Computed values

cubic IrReSc2 in No. 225 was studied in r2SCAN meta-GGA, where its magnetic moment equals 0.07 μB per atom.

Within r2SCAN meta-GGA, La8Ni4Br7 in C2/m (remark: the magnetic order is undecided) is found to have a magnetic moment of 0.00 μB per atom.

tetragonal TaZrP in No. 129 was studied in DFT (PBE), where its magnetic moment equals 0.00 μB per atom.

orthorhombic Hf3GeN in No. 63 was studied in r2SCAN meta-GGA, where its magnetic moment equals 0.00 μB per atom.

Within r2SCAN meta-GGA, orthorhombic K2GeO3 in No. 36 is found to have a magnetic moment of 0.00 μB per atom.

Within HSE06 hybrid DFT, orthorhombic Mg2AsN3 in No. 36 is found to have a magnetic moment of 0.00 μB per atom.

hexagonal Be3Mn2Si in No. 194 was studied in r2SCAN meta-GGA, where its magnetic moment equals 0.71 μB per atom.

Within HSE06 hybrid DFT, hexagonal Fe2BaO4 in No. 182 is found to have a magnetic moment of 0.00 μB per atom.

Within r²SCAN+U, tetragonal Co2LuKO5 in No. 123 is found to have a magnetic moment of 0.00 μB per atom.

orthorhombic AuLuSrTe3 in No. 63 was studied in r²SCAN+rVV10, where its magnetic moment equals 0.00 μB per atom.

hexagonal TiZr7 in No. 187 was studied in r2SCAN meta-GGA, where its magnetic moment equals 0.00 μB per atom.

Within r2SCAN meta-GGA, hexagonal Co2Hf in No. 194 is found to have a magnetic moment of 0.76 μB per atom.